Calculated properties

Compound	Symmetry	System	Theory	Remark	Drude plasma energy (along c) [eV]	Resistivity times mean free path, ρλ (along c) [10⁻¹⁶ Ω m²]
BaCaCd2Ag2	P-3m1	constrained to the BaCaAu2Ag2 lattice	PBEsol	doubtful	2.944	28.01